DFT results

At the ωB97M-V//r2SCAN+rVV10 level, atomic F adsorbed on fluorinated monoclinic HfO2(001), with 7.6 bridging F per nm² (surface coverage 0.95 /nm²) (remark: not checked against measurements; one of several forms of this termination; the surface is metastable, as it has a lower form) shows an adsorption energy (negative if bound) of -2.08 eV and an adsorption energy (against half a free F2 molecule) of -1.26 eV.
According to r2SCAN ΔSCF on r2SCAN+rVV10 geometries, a surface Ru atom (bonded to 9 Ru, and to S of the adsorbate; 0.1 Å above the adsorbate-free surface's top heavy atom; one of 2 alike) beside reacted SF4 (split into F3S (on Ru) and F (on Ru)) on clean (0001) surface of ruthenium (at a coverage of 0.99/nm²) (remark: its lab check passed, but had no case like this; other products may be lower) has a core-level Ru 3d5/2 binding energy (from the Fermi level, calibrated to one measured line) of 279.70 eV, a core-level Ru 3d5/2 binding-energy shift (relative to the substrate's own line) of -0.30 eV, an initial-state part of the Ru 3d5/2 shift (relative to the substrate's own line) of -0.33 eV and a final-state (screening) part of the Ru 3d5/2 shift (relative to the substrate's own line) of 0.03 eV.
At the rev-vdW-DF2 level, the reaction Ti(NH2)(HI)* → Ti(NH2)* + HI* on N/Ti-terminated TiN(100) shows a Ti-I distance in the transition state (breaking bond) of 4.02 Å, a magnitude of the transition state's imaginary frequency (rigid slab) of 39 cm-1, a net Bader charge on the adsorbate in the transition state of 0.12 e and a zero-point correction to the forward barrier of 0.01 eV.
At the vdW-DF2 level, clean c-TaN(100) substrate, distorted, after NH2 adsorption (intact molecule, surface coverage 0.65 nm^-2) (remark: the same calculation in r2SCAN+rVV10 missed its lab check; the clean slab has a lower form in this method; the thin slab distorts; the surface is metastable, as it has a lower form) shows an adsorption energy (negative if bound) of -3.38 eV.
At the harmonic transition-state theory on r2SCAN+rVV10//rev-vdW-DF2 level, the surface step SiHOC(CH3)(CHC(CH3)(O))* → SiOC(CH3)(CHC(CH3)(O))* + H* on the Mo(110) surface (remark: the same calculation in rev-vdW-DF2 missed its lab check on barriers) shows a log10 of the forward rate constant in s⁻¹ (200 °C) of 9.2, a log10 of the forward rate constant in s⁻¹ (300 °C) of 9.8, a log10 of the forward rate constant in s⁻¹ (400 °C) of 10.3 and a log10 of the backward rate constant in s⁻¹ (300 °C, per site at unit coverages) of 7.7.
According to r2SCAN on r2SCAN+rVV10 geometries, the reaction Si-O + HF → Si-F + H-O of one molecule with one Si-O bond in amorphous organosilicate dielectric (SiCOH) containing one -CH3 group per silicon atom (simulated as Si22C22O33H66) (one bond chosen as representative, 1.62 Å long, coordination 3 O + 1 C at the attacked Si and 2 Si at the leaving O, angle at that O 150°) (remark: not checked against measurements; the glass is a bond-switching model) has an energy of the molecule beside the bond before it reacts (relative to the free gas and the empty glass) of -0.40 eV.
According to r2SCAN+rVV10, Fe in place of Ti paired with a vacancy of O at the head-to-tail 90° domain wall on (101) in tetragonal PbTiO3 (charge +1, defect at (0.5, 0.5, 0.5) and (0, 0.5, 0.5) of the non-polar parent's cell, one defect per 89 Å² of wall) has a shortest bond of Fe (at its best place at the wall) of 1.85 Å, a Bader charge of Fe (at its best place at the wall) of 1.80 e, a magnetic moment of Fe (at its best place at the wall) of 4.01 μB, a shortest bond of Fe (in its preferred domain) of 1.82 Å, a Bader charge of Fe (in its preferred domain) of 1.79 e and a magnetic moment of Fe (in its preferred domain) of 4.00 μB.
According to r2SCAN+SOC, orthorhombic CaPdIn4 (space group No. 63) (r2SCAN-optimized geometry with lattice parameters a < c < b) has a ballistic conductance per area (across the (001) plane) of 0.427 ×10¹⁵ S/m², a ballistic conductance per area (across the (100) plane) of 0.516 ×10¹⁵ S/m², a ballistic conductance per area (across the (010) plane) of 0.382 ×10¹⁵ S/m², a ballistic conductance per area (across the (110) plane) of 0.513 ×10¹⁵ S/m², a ballistic conductance per area (across the (101) plane) of 0.493 ×10¹⁵ S/m² and a ballistic conductance per area (across the (011) plane) of 0.436 ×10¹⁵ S/m².
At the ωB97X-D3(BJ) level, gaseous GeFBr2 (name: dibromofluorogermyl radical) shows a zero-point energy of 0.109 eV.
According to HSE06, a vacancy of Ge next to interstitial F in zinc-blende SiGe (space group F-43m) (an ordered alloy, net spin 0 μB at charge +1 and 1 μB at charge 0) (remark: the same atoms are lower as another defect; one charge is never the lowest (negative U); such values missed their lab check) has a relaxation energy (charge +1, from the geometry of charge 0) of 0.16 eV, a Huang Rhys factor (charge +1, from the geometry of charge 0) of 10, an effective phonon energy (charge +1, along the +1/0 configuration coordinate) of 16 meV, a relaxation energy (charge 0, from the geometry of charge +1) of 0.17 eV, a Huang Rhys factor (charge 0, from the geometry of charge +1) of 11 and an effective phonon energy (charge 0, along the +1/0 configuration coordinate) of 16 meV.
According to rev-vdW-DF2, the reaction Ni(CH2CHCH)* → Ni* + CH2CHCH* on Ni-terminated δ-Ni2Si(100) (axes b < a < c) (remark: this method missed its lab check; the saddle has no imaginary mode on a rigid slab) has an activation barrier from the adsorbed reactant of 0.41 eV.
At the r2SCAN ΔSCF level, S(C) in 4H-carborundum (4H polytype, charge 0, on the C site with 4 Si at 1.88 to 1.90 Å, atom: C with 4 Si at 1.84 to 1.90 Å, 3.2 Å from the defect) (remark: such values missed their lab check) shows a core-level C 1s binding-energy shift (relative to the same site in the perfect crystal) of 0.30 eV, a core-level C 1s binding-energy shift (relative to the mean over C's sites in the perfect crystal) of 0.28 eV, an initial-state part of the C 1s shift (relative to the same site in the perfect crystal) of 0.33 eV and a final-state (screening) part of the C 1s shift (relative to the same site in the perfect crystal) of -0.03 eV.
According to rev-vdW-DF2, the band of the Si-F stretch of F bonded to Si (mixed with the Si-N stretch of NH bonded to two Si; motion of the slab's own bonds; the higher in wavenumber of 2 such; 2 modes per cell) on amorphous Si3N4 with 4.3 F and 4.3 NH per nm² (1.2 nm² surface cell) (remark: such values missed their lab check in r2SCAN+rVV10; one small patch, and a learned potential made the glass) has a harmonic wavenumber (intensity-weighted mean) of 902 cm-1.
At the B2GP-PLYP-D3(BJ)//ωB97X-D3(BJ) level, GaCl⁻ formation through loss of neutral PH3 in DEA to gaseous GaCl(PH3) (remark: not checked against measurements) shows a thermochemical threshold energy at 0 K of 0.01 eV.
At the GGA-PBEsol level, Cu_n (n = 3) on an α-cristobalite SiO2(101) slab carrying 4.9 surface Si-CH3 units per nm² (lowest-energy isomer identified, without surface reaction) (remark: the same calculation in r2SCAN+rVV10 missed its lab check) shows a binding energy per atom against isolated adatoms (positive if bound) of 1.37 eV, an energy to detach one atom as an isolated adatom of 1.54 eV, an energy per atom relative to the bulk metal of 2.36 eV and a binding energy per atom against free atoms (positive if bound) of 1.72 eV.
At the optB88-vdW//rev-vdW-DF2 level, SiCl2SiCl3 on the silicon-terminated (021) surface of C49-phase TiSi2 (lattice parameters a < c < b) (remark: the same calculation in rev-vdW-DF2 missed its lab check) shows a formation energy (against HCl(g), SiH4(g) and H2(g)) of -5.18 eV.
At the r²SCAN level, an O atom (bonded to 3 In and 1 Ga; 2.86 Å from the defect) at interstitial H (charge +1; as a hydroxyl; nearest metals Ga at 2.3 Å, Ga at 2.3 Å, Zn at 2.7 Å, In at 2.8 Å and Zn at 3.0 Å) in amorphous InGaZnO_x (In/Ga/Zn molar ratio 2/1/2) (remark: not checked against measurements; a learned potential made the glass; without the cell's charged background, about 0.2 eV higher per unit of positive charge; with the core hole its sign may differ) shows an initial-state O 1s binding-energy shift (relative to its element's mean in the defect-free film) of 0.67 eV and an initial-state O 1s binding-energy shift (relative to the same atom without the defect) of 0.24 eV.
At the HSE06 level, the V(Si)–V(O) pair in zircon-type hafnium orthosilicate (charge -3, spin 1/2, about Cs symmetry, nucleus: O with 1 Si at 1.62 Å and 2 Hf at 2.14 to 2.24 Å, 2.14 Å from the atom with the most spin) (remark: the sign means little, as η is near 1) shows a quadrupole coupling eQVzz/h of ¹⁷O of -2.87 MHz and a field-gradient asymmetry η of 0.90.
At the r²SCAN level, a Si dangling bond (backed by three Si, a centre of the Pb family) near the interface of SiO2 layer on Si0.75Ge0.25(110) strained to match silicon in-plane (0.9 Å into the Si0.75Ge0.25 from interface 1, total charge 0, reaction: Si• + H2 → Si-H + H) (remark: one path at one site in one model; the released atom ends up bonded, not free; the products have a lower arrangement; the same calculation in HSE06 missed its lab check) shows an energy of the final state relative to the neutral dangling bond alone and H2 in the gas of 0.40 eV.
According to ωB97X-D3(BJ), gaseous SiF3(dmae) (name: (2-dimethylaminoethoxy)trifluorosilane) has a largest F-Si-N angle of 177 degrees, a smallest F-Si-O angle of 96 degrees, a largest F-Si-O angle of 124 degrees and a N-Si-O angle of 82 degrees.
According to PBE0-D3(BJ), gaseous TaF4(NHtBu) has a dipole moment of 3.57 D, a HOMO energy of -8.15 eV, a computed HOMO-LUMO gap of 6.05 eV, a zero-point energy of 386.3 kJ/mol, a standard entropy at 298 K of 477 J/(mol K) and a harmonic wavenumber of the strongest infrared band of 678 cm-1.
According to HSE06, interstitial H in amorphous In-Zn-O with an In/Zn atomic ratio of 5/1 (number of atoms: 174, sample index: 7, Fermi level: CBM, reference: ½H2) (remark: a learned potential made the glass; not checked against measurements) has a formation energy at the most stable site (charge +1) of -1.60 eV and a formation energy at the most stable site (charge -1, counting only the hydride at -1) of 0.98 eV.
At the RPBE//rev-vdW-DF2 level, adsorbed CHC on the (111) surface of copper (supercell area of 0.9 nm²) (remark: at best metastable in rev-vdW-DF2) shows a mean formation energy per adsorbate (10.0 per nm², against CH4(g) and H2(g)) of 5.05 eV.
At the LAK on r2SCAN geometries level, an In atom (neighbours O at 2.08, 2.08, 2.13, 2.13 and 2.18 Å; nearest metal Zn at 2.98 Å; 3.24 Å from the defect) at interstitial H (charge 0; as H on metal; nearest metals Zn at 1.8 Å, Zn at 1.8 Å, Zn at 1.9 Å, Zn at 2.8 Å and In at 3.2 Å) in amorphous InZnO_x (In/Zn = 1/2) (remark: a learned potential made the glass; this form is never the stable one in HSE06) shows a net s spin on the atom (in its PAW sphere) of -0.001 electrons, a net p spin on the atom (in its PAW sphere) of -0.002 electrons and a net d spin on the atom (in its PAW sphere) of 0.001 electrons.
According to LAK on r2SCAN geometries, an In atom (neighbours O at 2.07, 2.19, 2.22 and 2.60 Å; nearest metal Ga at 2.89 Å; 3.34 Å from the defect) with the most spin in its sphere at an O vacancy holding one H (charge 0; as H on metal; the missing O was bonded to 3 In; nearest metals In at 1.9 Å, In at 2.1 Å, Ga at 3.2 Å, In at 3.3 Å and In at 3.5 Å) in amorphous InGaO_x (In/Ga = 1/1) (remark: a learned potential made the glass; it may ionize in a larger cell; this form is never the stable one in HSE06) has a net s spin on the atom (in its PAW sphere) of 0.251 electrons, a net p spin on the atom (in its PAW sphere) of 0.071 electrons and a net d spin on the atom (in its PAW sphere) of -0.003 electrons.
According to r2SCAN+rVV10, a free-standing (001) film of 6 cation layers cut from polar orthorhombic (Pca21) Hf0.5Zr0.5O2 (polar axis c, Hf and Zr in alternate planes, 1×2 cell, with 2 × (OH⁻ added on the positive face and H⁺ added on the negative face), doped with 2 La for Hf and 1 O vacancy per 53 Å² cell, dopants in the outermost cation layer at the polarization's negative face) (remark: not checked against measurements; sensitive to the arrangement of H) has a change on doping in the vacuum-level step (polarization's positive face minus polarization's negative face) of 0.34 eV.
According to r2SCAN+rVV10//rev-vdW-DF2, the reaction MoH(Cp)* → MoH* + (Cp)* on Mo/N-terminated β-Mo2N(001) (remark: this method puts whole depositions too far uphill) has a reaction energy (each species adsorbed separately) of 1.11 eV.
According to r2SCAN ΔSCF, V(O) in c-indium sesquioxide (charge +2, atom: In with 5 O at 2.09 to 2.15 Å, 2.4 Å from the defect) (remark: such values missed their lab check, which had only other elements) has a core-level In 3d binding-energy shift (relative to the same site in the perfect crystal) of 1.10 eV, a core-level In 3d binding-energy shift (relative to the mean over In's sites in the perfect crystal) of 1.06 eV, an initial-state part of the In 3d shift (relative to the same site in the perfect crystal) of 1.17 eV and a final-state (screening) part of the In 3d shift (relative to the same site in the perfect crystal) of -0.07 eV.
According to binary-encounter-Bethe (BEB) theory on Hartree-Fock orbitals with an ωB97M-V threshold, gaseous Hf(OiPr)3 (name: triisopropoxohafnium) (remark: not checked against measurements; Hartree-Fock's electronic state may differ from DFT's) has an electron-impact ionization rate coefficient (Maxwellian electrons, kT = 2 eV) of 1.5e-15 m³/s, an electron-impact ionization rate coefficient (Maxwellian electrons, kT = 3 eV) of 7.6e-15 m³/s, an electron-impact ionization rate coefficient (Maxwellian electrons, kT = 5 eV) of 4.1e-14 m³/s and an electron-impact ionization rate coefficient (Maxwellian electrons, kT = 10 eV) of 2.1e-13 m³/s.
According to HSE06 (partly with r2SCAN force constants) + T-matrix and Boltzmann transport, Mo(Ga) in 3C-gallium(III) phosphide (-1 charge state, 1 × 10²⁰ defects per cm³, excluding phonon scattering by free carriers) (remark: the same calculation in r2SCAN missed its lab check on dopants that give free carriers; the defect's scattering is probably a little low; from a small supercell, whose images affect the defect strongly) has a lattice thermal conductivity at 200 K of 128 W/(m K), a lattice thermal conductivity at 400 K of 63.0 W/(m K) and a lattice thermal conductivity at 600 K of 40.7 W/(m K).
According to r2SCAN+rVV10, the reaction Al-N + HBr → Al-Br + H-N of one molecule with one Al-N bond in a-AlN (one reaction site selected for a low transition state, bond length 1.86 Å, 4 N on the attacked Al, 4 Al on the leaving N, angles to that bond at N of 86°, 107° and 162°) (remark: this method missed its lab check on reaction energies; a learned potential made the glass; other bonds change too; the search is unsure in glasses with a metal; the molecule falls apart with no barrier; the attacked bond doesn't fully break) has a free energy of reaction (each gas at 1 bar, 25 °C) of 0.77 eV, a free energy of reaction (each gas at 1 bar, 400 °C) of 1.40 eV and a free energy of reaction (each gas at 1 bar, 900 °C) of 2.22 eV.
At the r2SCAN+rVV10 level, interstitial Zn in 2H-MoS2 (space group P63/mmc) shows a distance from the Zn atom to its nearest neighbour, S (charge 0) of 2.44 Å.